Compound & Space group & Case & Functional & Remark & Result & lab value \\
\hline
trigonal AgNiAl$_3$ & P3m1, no. 156 & - & r²SCAN & - & density of states within about 0.2 eV of the Fermi energy 0.186 states/eV per atom & - \\
NbAlN2 & P3m1 & - & TPSS & - & density of states within about 0.2 eV of the Fermi energy 0.444 states/eV per atom; mean Fermi speed 3.067 10⁵ m/s & - \\
Au2CuIn & P3m1 & on the lattice of Au2AgIn & WC & doubtful & density of states within about 0.2 eV of the Fermi energy 0.275 states/eV per atom & - \\
D022-TiGa$_3$ & - & - & r²SCAN & - & density of states within about 0.2 eV of the Fermi energy 0.332 states/eV per atom; mean Fermi speed 6.022 10⁵ m/s; direction-averaged Drude plasma frequency 4.828 eV; basal-plane Drude plasma energy ħω_p 4.993 eV; bare c-axis plasma frequency ω$_p$,c 4.481 eV; ρ$_{0λ}$ averaged over transport directions 14.39 10⁻¹⁶ Ω m² & - \\
hexagonal ZrC$_2$ & P6/mmm, no. 191 & - & r²SCAN & - & density of states within about 0.2 eV of the Fermi energy 0.293 states/eV per atom; mean Fermi speed 8.630 10⁵ m/s & - \\
4H-Ag & - & P63/mmc symmetry prior to optimization & PBEsol & - & density of states within about 0.2 eV of the Fermi energy 0.274 states/eV per atom; direction-averaged Drude plasma frequency 8.941 eV; basal-plane Drude plasma energy ħω_p 8.918 eV; bare c-axis plasma frequency ω$_p$,c 8.989 eV; ρ$_{0λ}$ averaged over transport directions 8.534 10⁻¹⁶ Ω m²; in-plane ρλ product 8.419 10⁻¹⁶ Ω m² & Ag (Fm-3m): plasma energy 9 eV, plasma energy 9.1 eV (Drude model parameter); Ag (phase not stated): plasma energy 9.01 eV (Drude fit to measurements, epsilon infinity taken as 1) \\
tetragonal HfZrV$_2$N$_4$ & P4/mmm, no. 123 & - & PBEsol & - & density of states within about 0.2 eV of the Fermi energy 0.719 states/eV per atom; spin polarisation in the vicinity of the Fermi level 37.57 %; Hill-averaged shear modulus G$_H$ 160.1 GPa; Hill Young's modulus E$_H$ 397.8 GPa; elastic tensor component C$_{11}$ 473.1 GPa; elastic tensor component C$_{12}$ 220.2 GPa & - \\
TiAlN2 & I-42d & on the lattice of GaAlN2 & r²SCAN & - & density of states within about 0.2 eV of the Fermi energy 0.524 states/eV per atom & - \\